Q: What does r2SCAN+rVV10 give for a C6H5Br3Se(110) slab (No. 15) (H termination above H2Br2, from the bulk band edges)?
A: The electron affinity is 4.8 eV.

Task: estimate the HSE06 hybrid DFT result for a Mg3Hg2Se5(1110) slab (No. 119) (Mg3Hg2Se5 termination above Mg3Hg2Se5, from the bulk band edges).
Answer: electron affinity 4.6 eV

Task: estimate the r2SCAN+rVV10 result for a BaYAgSe2S(001) slab (No. 63) (half a plane of BaAgS termination above Se, from the bulk band edges).
Answer: electron affinity 2.8 eV

Q: What does r2SCAN meta-GGA give for the (001) surface of CaAl2O4 (P21/c) (ending in O over 2 O, from the bulk band edges)?
A: The electron affinity is 1.9 eV.

Task: estimate the r2SCAN meta-GGA result for the (100) surface of SnGe2O6 (C2/c) (ending in O over Sn, from the bulk band edges).
Answer: electron affinity 5.7 eV

Q: What does HSE06 hybrid DFT give for a Cu9O2(PO4)4(OH)2(010) slab (No. 2) (O termination above CuO, from the bulk band edges)?
A: The electron affinity is 4.6 eV.

Q: What does r2SCAN meta-GGA give for a Ba3(AsO4)2(01-12) slab (No. 166) (O termination above Ba, from the bulk band edges)?
A: The electron affinity is 1.0 eV.

Task: estimate the r2SCAN meta-GGA result for a Sr2Co2O5(010) slab (No. 9) (2 O termination above O, from the bulk band edges).
Answer: electron affinity 4.4 eV

Q: What does r2SCAN meta-GGA give for a Sr3Sc2O6(103) slab (No. 139) (Sr termination above 2 O, from the bulk band edges)?
A: The electron affinity is 0.4 eV.

Q: What does r2SCAN meta-GGA give for a NdCuW2O8(-111) slab (No. 2) (O termination above O and O, from the bulk band edges) (remark: 4f levels left out)?
A: The electron affinity is 3.9 eV.

Q: What does HSE06 hybrid DFT give for the (11-1) surface of Lu2O2(O2) (No. 12) (O termination above O and Lu, from the bulk band edges)?
A: The electron affinity is 0.8 eV.

Q: What does r2SCAN+U give for a tetragonal Ba2CoSi2O7(101) slab (O (out of SiO3) termination above Ba, SiO2 (out of SiO3) and Co, from the bulk band edges)?
A: The electron affinity is 0.8 eV.

Task: estimate the HSE06 hybrid DFT result for the (111) surface of bonaccordite (Ni2FeO2(BO3)) (FeO (out of FeO2B) termination above O, OB (out of FeO2B) and Ni2O4, from the bulk band edges).
Answer: electron affinity 3.5 eV

Task: estimate the HSE06 hybrid DFT result for a Ba5ZrN4F2(100) slab (No. 38) (half a plane of BaF2 termination above Ba2N, from the bulk band edges).
Answer: electron affinity 0.3 eV

Q: What does HSE06 hybrid DFT give for a Cs2AgSbCl6 double perovskite(111) slab (half a plane of Ag termination above CsCl3, from the bulk band edges)?
A: The electron affinity is 3.2 eV.

Q: What does HSE06 hybrid DFT give for a MgCoP4O12(001) slab (No. 15) (O termination above O and O, from the bulk band edges)?
A: The electron affinity is 4.2 eV.